Computed values

Formula; Symmetry; System; Functional; Result
Ti5In2Sb; I4/mmm, tetragonal; neutral point defect Sb_In, relative to the pure elements, supercell of 32 atoms; DFT (r2SCAN); formation energy -0.20 eV
Ga3Al2AsP3Sb; C2, monoclinic; -; evGW0@PBEsol; calculated band gap 1.49 eV